Simulation summary

| Formula | System | Theory | Remark | Shortest Hf–O bond length [Å] | Longest Hf–O bond length [Å] | Length of the Hf-N bond to the adsorbed species [Å] |
|---|---|---|---|---|---|---|
| clean m-HfO2(001) | surface Hf atom (bonded to 6 O, and to N of the adsorbate; 1.0 Å below the adsorbate-free surface's top heavy atom) beside intact adsorbed N2H4, coverage 0.95 per nm² | r²SCAN+rVV10 | the surface is metastable, as it has a lower form | 2.02 | 2.80 | 2.40 |